Calculated properties

* monoclinic HfO2 in P2_1/c, #14, Lu–Si defect pair (Lu_{Hf}–Si_{Hf}), charge 0, spin 1/2, about C1 symmetry, nucleus: Hf with 7 O at 2.02 to 2.27 Å, 2.12 Å from the atom with the most spin: r²SCAN on HSE06 geometries (remark: a lower, rearranged state exists) net spin on the atom (in its Voronoi cell) -0.013 electrons
* 4H-SiC in P63mc, Mg on Si's site next to Si on C's site, 4H polytype, charge -1, spin 1/2, on the quasi-cubic site of C and the quasi-cubic site of Si, about C3v symmetry, nucleus: Si with 3 Si at 2.17 Å and 1 Mg at 2.40 Å, part of the defect and with the most spin: DD-PBE0 on HSE06 geometries net spin on the atom (in its Voronoi cell) 0.428 electrons